Simulation summary

We ran DFT (PBEsol) on HfFeGe (space group P6̄2m) and found that its mean atomic volume is 14.7 Å^3/atom.
When the (100) surface plane of WGeSi (space group I4mm) (8.1 Å thick) is calculated with DFT (r2SCAN), the near-Fermi-level density of states (DOS, window half-width ≈ 0.2 eV) is 0.516 states/eV per atom.
When a free-standing 2D crystal of SnSSe (space group Pmn2₁) (2-layer) is calculated with PBE+D3(BJ), the directionally averaged hole effective mass (harmonic mean) is 0.575 mₑ.
When CuAlSe₂ (space group Amm2) is calculated with rev-vdW-DF2, the unit cell dimension a is 3.544 Å, the cell length b is 3.532 Å and the c lattice constant is 12.99 Å.
When a neutral Ga vacancy (site 1 of 2) in InGa2AlO6 (space group Cm) (30-atom cell) is calculated with DFT (PBEsol), the net spin magnetization integrated over the cell is 3 μ_B and the maximum atom-resolved spin moment is 0.490 μ_B.
When the (010) surface plane of ZrGeO₄ (space group Cmmm) (13.4 Å thick) is calculated with rigid-ion Morse (force field), the surface energy γ is 2.14 J/m².
When the (112̄0) surface plane of Sn₂SiGe₃ (space group P3m1) (film thickness: 8.5 Å, termination: H) is calculated with WC (remark: doubtful: it includes the strain energy of another functional's geometry), the surface energy γ relative to the bulk crystal and gas-phase H₂ is 0.200 J/m².
When the (100) surface of CuIn2PS2 (space group I-4m2) (4.0 Å film) is calculated with DFT (PBE), the E_vac − E_CBM is 4.16 eV.